a collision-limit estimate on ωB97M-V//PBE0-D3(BJ) gives the gas-phase reaction Se(tBu)2 → Se(tBu) + tBu (remark: not checked against measurements) a log10 of the upper limit to the high-pressure-limit rate constant (s⁻¹) at 200 °C of -4.9, a log10 of the upper limit to the high-pressure-limit rate constant (s⁻¹) at 300 °C of -0.5 and a log10 of the upper limit to the high-pressure-limit rate constant (s⁻¹) at 400 °C of 2.6.

HSE06-D3(BJ)//r²SCAN+rVV10 gives the reaction Sn* + 4 F* + 2 Al(CH3)3(g) → Sn vacancy + SnF2(CH3)2(g) + 2 AlF(CH3)2(g) at a top Sn atom (originally bonded to 5 O and 1 F) on fluorinated rutile SnO2(110), with 9.3 F per nm² (1.29 nm² cell) (remark: r2SCAN+rVV10 missed its lab check on which materials etch; sensitive to the slab's thickness) a total reaction energy per atom removed of 2.43 eV.